compound; space group; case; method; remark; ionization energy [eV]
MgPdO3; R3c; (10-14) surface, ending in O over Mg, from the bulk band edges; DFT-r2SCAN; -; 5.95
WTeO6(10-10) surface; No. 148; outermost layer 2 O, subsurface WTeO2, from the bulk band edges; DFT-HSE06; -; 10.26
CaAlO(BO3); No. 37; (1 3 0) facet, outermost layer O, subsurface Ca (out of CaB), B (out of CaB), O and 3 O, from the bulk band edges; DFT-r2SCAN; -; 6.93
Ti(AsO4)F(1 1 1) surface; No. 15; outermost layer O, subsurface F and AsO, from the bulk band edges; DFT-r2SCAN; -; 9.74
Cd2SeS(1 1 0) surface; No. 122; outermost layer Cd2SeS, subsurface Cd2SeS, from the bulk band edges; DFT-HSE06; -; 6.45
Sr2PbO4; Pbam; (010) surface, ending in O over Pb, from the bulk band edges; DFT-r2SCAN; -; 6.66
Ag2ScGaSe4(1 0 1) surface; No. 82; outermost layer Se, subsurface Ga, from the bulk band edges; r2SCAN+rVV10; -; 6.22
BaGa2Sb2(2 0 1) surface; No. 62; outermost layer Sb, subsurface Ba and Ga, from the bulk band edges; r2SCAN+rVV10; -; 3.81
RbHgSbSe3(0 0 1) surface; No. 14; outermost layer Sb, subsurface Se, from the bulk band edges; r2SCAN+rVV10; -; 4.53
lanthanum orthoarsenate (LaAsO4); No. 88; (1 1 2) facet, outermost layer O, subsurface O, O and O, from the bulk band edges; DFT-r2SCAN; -; 7.45
InSiS3(2-1-15) surface; No. 162; outermost layer S (out of In2S6), subsurface 3 S (out of In2S6), Si, In2S3 (out of In2S6), Si, Si, In2S5 (out of In2S6) and Si, from the bulk band edges; DFT-HSE06; -; 7.30
Mg2CdO3(10-10) surface; No. 164; outermost layer O (out of MgO), subsurface Mg (out of MgO) and CdO, from the bulk band edges; DFT-r2SCAN; -; 8.03
La2NCl3(1 1 0) surface; No. 72; outermost layer half a layer of Cl, subsurface Cl, from the bulk band edges; DFT-HSE06; -; 6.68
Li2AgSb(3 3 1) surface; No. 216; outermost layer half a layer of Li, subsurface Ag, from the bulk band edges; DFT-HSE06; -; 3.51
Cu2CoSiO5(0 0 1) surface; No. 12; outermost layer O, subsurface 2 Cu, from the bulk band edges; r2SCAN+U; -; 5.66
vanadium tetraphosphide (VP4); No. 15; (0 0 1) facet, outermost layer 2 P, subsurface V, from the bulk band edges; DFT-HSE06; -; 5.66
CaV2O6·4H2O(0 1 0) surface; No. 2; outermost layer H, subsurface O (out of OH), H (out of OH), H and O, from the bulk band edges; DFT-r2SCAN; -; 6.79
magnesium boronitride (Mg3BN3); No. 123; (1 0 0) facet, outermost layer half a layer of Mg2N, subsurface MgBN2, from the bulk band edges; DFT-r2SCAN; -; 2.93
NiAs-type magnesium telluride(10-12) surface; No. 194; outermost layer Te, subsurface 2 Mg, from the bulk band edges; DFT-HSE06; -; 5.28
fresnoite (Ba2TiSi2O8); -; (1 0 0) facet, outermost layer O, subsurface Ba, from the bulk band edges; DFT-r2SCAN; -; 6.55
SrMg2P2; P-3m1; (10-12) surface, ending in P over Mg, from the bulk band edges; DFT-HSE06; -; 4.81
lanthanum tantalum oxynitride (LaTaON2); No. 69; (0 1 0) facet, outermost layer La2N2, subsurface O, from the bulk band edges; DFT-HSE06; -; 2.95
NaHoGeO4(0 1 0) surface; No. 62; outermost layer half a layer of Na, subsurface O, from the bulk band edges; DFT-HSE06; 4f levels left out; 7.33
farringtonite-type MgCo2(PO4)2(0 0 1) surface; -; outermost layer half a layer of Mg, subsurface O, from the bulk band edges; r2SCAN+U; -; 6.91
lithium aluminium chloride (LiAlCl4); No. 14; (0 1 0) facet, outermost layer 2 Cl (out of AlCl3), subsurface AlCl (out of AlCl3) and Cl, from the bulk band edges; DFT-HSE06; -; 9.10
Sr3As4; Fdd2; (010) surface, ending in SrAs over SrAs2, from the bulk band edges; DFT-HSE06; -; 3.74
C10H12FeN6O2PdS4(1 1 0) surface; No. 2; outermost layer H, subsurface C, H, HN, C, half a layer of H, C, H, C, HN and C, from the bulk band edges; r2SCAN+rVV10; -; 3.92
MgTeO4; P2/c; (001) surface, ending in O over O and MgTe, from the bulk band edges; DFT-HSE06; -; 8.87
ErZnAsO(1 0 2) surface; No. 129; outermost layer ZnO, subsurface As, from the bulk band edges; DFT-r2SCAN; 4f levels left out; 4.27
BaTeS3(0 0 1) surface; No. 62; outermost layer S, subsurface Ba, from the bulk band edges; r2SCAN+rVV10; -; 4.94
Sc(NH3)Br3(0 1 1) surface; No. 2; outermost layer 2 H, subsurface Br, from the bulk band edges; r2SCAN+rVV10; -; 6.75
K2Na(CO3)(HCO3)·2H2O(0 1 0) surface; No. 62; outermost layer K, subsurface O, from the bulk band edges; r2SCAN+rVV10; -; 4.93